Calculated properties

orthorhombic NdFeGe₂ (#63), spin-unpolarized by r²SCAN => formation energy per atom -0.39 eV/atom
AlSiCN (Pmc21) by r²SCAN => compression modulus 216 GPa
tetragonal In₂TeO₆ (#136) by r²SCAN => formation energy per atom -1.56 eV/atom
GeV3O9 (P4/ncc) by r²SCANh => net magnetization 0.00 μ_B/atom